With GGA-PBE, we obtain for CoNiIn2 (P4/mmm) a net moment of 0.2 μB/atom.